Simulation summary

A (3 1 0) slab of magnesium cadmium telluride (Mg2CdTe3) (space group Cmc21) was studied in r2SCAN+rVV10, where its surface energy γ equals 0.40 J m-2.
Within r2SCAN, NaPdSi (space group P4/nmm) is found to have a density of 4.36 g/cm3, an energy relative to competing phases of 53 meV atom⁻¹, a cohesive energy (E_coh) of 3.67 eV atom⁻¹ and a D(EF) of 0.28 per eV per atom.
Ta (space group P2/m) was studied in PBEsol, where its theoretical E_gap equals 0.00 eV. When Ta (phase not stated) is measured, the band gap is 0 eV (a metal, no gap).
Within r2SCAN, Ga2MoO6 (space group P42/mnm) is found to have a modulus of rigidity of 104 GPa and an elastic modulus (E) of 269 GPa.
potassium thallium uranium oxide (KTl7U2O10) (space group P1) was studied in r2SCAN, where its modulus of rigidity equals 17 GPa and its elastic modulus (E) equals 44 GPa.
Y7TiW7SiO32 (space group P1) was studied in r2SCAN+U, where its density equals 7.04 g/cm3.
Within r2SCAN, the (010) surface of TiTaMo (space group Cm) is found to have an E_vac − EF of 4.63 eV.
Within r2SCAN+rVV10, potassium silver antimonide (K2AgSb) (space group Cmcm) is found to have a formation energy from the elements of -0.48 eV atom⁻¹.
hafnium zirconium oxide (HfZr2O6) (space group P42/mnm) was studied in HSE06, where its theoretical E_gap equals 5.41 eV.
Within r2SCAN, KNbO2 (space group P-6m2) (remark: no self-trapped carrier was found) is found to have a self-trapping energy of the electron polaron of 0.00 eV.
Within r2SCAN, mercury aluminum oxide (HgAl2O4) (space group Fd-3m) is found to have a formation energy from the elements of -2.39 eV atom⁻¹.
La8Ta6SiTeO32 (space group P1) was studied in r2SCANh, where its formation energy from the elements equals -3.33 eV atom⁻¹.